## La₂MnGaO₆ (space group I4/mmm)
r2SCAN meta-GGA results
largest atomic moment: 3.20 μB
magnetisation: 0.39 T
size of the spin polarisation at Fermi level: 100 %
lead of parallel spins over the best other order: 13.9 meV per magnetic atom

## AlVO₃ (space group R32)
DFT (PBE) results
largest atomic moment: 1.48 μB
magnetisation: 0.49 T
size of the spin polarisation at Fermi level: 100 %
lead of parallel spins over the best other order: 4.2 meV per magnetic atom

## Co(BF4)F3 (space group Cmm2)
r²SCAN+U results
largest atomic moment: 3.19 μB
magnetisation: 0.00 T
lead of parallel spins over the best other order: -8 meV per magnetic atom

## Mn₂Hg₁₅S₃ (space group P-6m2)
DFT (PBEsol) results
remark: the magnetic order is undecided
largest atomic moment: 1.78 μB
magnetisation: 0.10 T
size of the spin polarisation at Fermi level: 14 %
lead of parallel spins over the best other order: 1 meV per magnetic atom

## Ni₅Te₂O₁₂ (space group R3)
r²SCAN+U results
largest atomic moment: 1.70 μB
magnetisation: 0.00 T
lead of parallel spins over the best other order: -2 meV per magnetic atom

## RbNi₂N (space group Fd-3m)
r2SCAN meta-GGA results
largest atomic moment: 0.83 μB
magnetisation: 0.32 T
size of the spin polarisation at Fermi level: 100 %
lead of parallel spins over the best other order: 30 meV per magnetic atom

## ScMnCo2C (space group P4/mmm)
r2SCAN meta-GGA results
largest atomic moment: 3.59 μB
magnetisation: 0.00 T
size of the spin polarisation at Fermi level: 0.0 %
lead of parallel spins over the best other order: -6 meV per magnetic atom

## Ti₃Sb (space group P6₃/mmc)
r2SCAN meta-GGA results
largest atomic moment: 0.40 μB
magnetisation: 0.00 T
size of the spin polarisation at Fermi level: 0.0 %
lead of parallel spins over the best other order: -1 meV per magnetic atom